Computed values

crystal; system; method; remark; Zr 3d5/2 core-level shift with respect to the substrate line [eV]
bare monoclinic ZrO2(001); "surface Zr atom (bonded to 5 O, and to S of the adsorbate; 0.8 Å below the adsorbate-free surface's top heavy atom) beside reacted EtSH (split into C2H5S (on Zr) and H (on O)), coverage 0.93 per nm²"; PBEsol ΔSCF on r2SCAN+rVV10 geometries; "its lab check passed, but had no case like this; the surface is metastable, as it has a lower form; other products may be lower; less sure for a transition metal in a compound"; -0.20